Simulation summary

| crystal | system | method | remark | result |
|---|---|---|---|---|
| V_O–H complex near the a-HfO2/a-InGa3Zn2O8 interface | 0.1 Å into the a-HfO2 from interface 2 | DFT-r2SCAN | one site in one model; one charge is only metastable; the glass itself may hold the carrier; the passivant doesn't stay bonded at the defect; a nearby site is lower; a lower state of another sort isn't counted; the same calculation in HSE06 missed its lab check | (+3/+1) charge transition level above the VBM of amorphous InGa3Zn2O8 2.07 eV |
| Sn-on-Ga substitutional defect near the amorphous Al2O3/amorphous InGa3Zn2O8 heterointerface | 0.7 Å into the a-InGa3Zn2O8 from interface 1 | TASK | one site in one model; a metastable level in HSE06; the glass itself may hold the carrier; includes a wider rearrangement of the stack; the same calculation in HSE06 missed its lab check | (0/-1) charge transition level above the VBM of amorphous InGa3Zn2O8 1.88 eV |